r2SCAN+U run on VCoO3 (P-1), at 300 K finished: frequency below which heat is carried in 100 nm grains (50%) = 109 cm-1, frequency below which heat is carried in 100 nm grains (90%) = 269 cm-1
r2SCAN+rVV10 run on AlSiS (R-3m), at 300 K finished: frequency below which heat is carried in 100 nm grains (50%) = 125 cm-1, frequency below which heat is carried in 100 nm grains (90%) = 208 cm-1